Calculated properties

At the LDA level, WTi3S3Se5 in Pm (remark: doubtful: it includes the strain energy of another functional's geometry) shows an energy of formation of -1.01 eV/atom.
At the SevenNet-0 (machine-learned potential) level, InAlO3 in P63/mmc shows an energy of formation of -2.31 eV/atom.
According to PBEsol, SrSn3Te4 in Pm-3m has an energy of formation of -0.64 eV/atom.
At the PBEsol level, LiBiMoO6 in Imma shows an energy of formation of -1.46 eV/atom.
According to PET-OMat-S (machine-learned potential), VFe in Cmmm has an energy of formation of -0.10 eV/atom.
At the PBE level, Rb2PtC2 in P-3m1 shows an energy of formation of -0.13 eV/atom.
According to PBE, Hf2Cd in I4/mmm has an energy of formation of -0.09 eV/atom.
According to LDA, CrIn2TiO6 in P-6m2 has an energy of formation of -2.29 eV/atom.
According to PBEsol, Ga2NP in P3m1 has an energy of formation of -0.26 eV/atom.
At the PBEsol level, NiAs-type CoAs (remark: doubtful: it includes the strain energy of another functional's geometry) shows an energy of formation of -0.31 eV/atom. In experiments on CoAs (CoP type, Pnma), the formation enthalpy is -13.6 kcal/mol (298 K).
According to LDA, TaWTe4 in P-6m2 has an energy of formation of -0.23 eV/atom.
At the PBEsol level, Ga4B2N3As3 in Cm shows an energy of formation of -0.02 eV/atom.
At the PET-OMat-S (machine-learned potential) level, TaAl5 in P6322 shows an energy of formation of -0.17 eV/atom.
At the r²SCAN level, PtVGeSi in Pm (remark: doubtful: it includes the strain energy of another functional's geometry) shows an energy of formation of -0.39 eV/atom.
At the MACE-MPA-0 (machine-learned potential) level, MnNiP in P-62m shows an energy of formation of -0.58 eV/atom.
According to PET-MAD-S 1.6 (machine-learned potential), InLiS in Pma2 (remark: doubtful: it includes the strain energy of another functional's geometry) has an energy of formation of -0.76 eV/atom.
At the SevenNet-l3i5 (machine-learned potential) level, HgZnS2 in Cm shows an energy of formation of -0.44 eV/atom.
At the PBEsol level, Ga2AlN3 in P3m1 (ordering with P3m1 symmetry, 33% of pairs unlike) shows an energy of formation of -0.92 eV/atom.
At the LDA level, In10P8SbAs in Pm (remark: doubtful: it includes the strain energy of another functional's geometry) shows an energy of formation of -0.16 eV/atom.
According to LDA, CsRbMg2I6 in P-6m2 has an energy of formation of -1.58 eV/atom.
At the r²SCAN level, Cd3GaC in Pm-3m shows an energy of formation of 0.75 eV/atom.
At the r²SCAN level, ErCoGa5 in P4/mmm (remark: doubtful: it includes the strain energy of another functional's geometry) shows an energy of formation of -0.40 eV/atom.
According to PBEsol, Nb4VN5 in P-6m2 has an energy of formation of -1.34 eV/atom.
According to optB88-vdW, ZrSi5C6 in P3m1 (remark: doubtful: it includes the strain energy of another functional's geometry) has an energy of formation of -0.21 eV/atom.
According to PBEsol, WSiGe in P3212 has an energy of formation of -0.13 eV/atom.
At the PBE level, Sr2HfSnO6 in P4/mcc shows an energy of formation of -2.82 eV/atom.
According to PBEsol, Pb3Si3N8 in P-6 has an energy of formation of 0.06 eV/atom.
According to SCAN, ReSSe in P-3m1 (remark: doubtful: it includes the strain energy of another functional's geometry) has an energy of formation of -0.13 eV/atom.
At the PET-OMat-S (machine-learned potential) level, MoCrS6 in Fm-3m shows an energy of formation of 0.13 eV/atom.
According to PBE, In2GaAlO6 in Cm has an energy of formation of -1.87 eV/atom.
At the PBEsol level, InGaAl2O6 in R3 (ordering with R3 symmetry, 88% of pairs unlike) shows an energy of formation of -2.43 eV/atom.
According to PBEsol, CsBiNb2O7 in P4/mmm has an energy of formation of -2.34 eV/atom.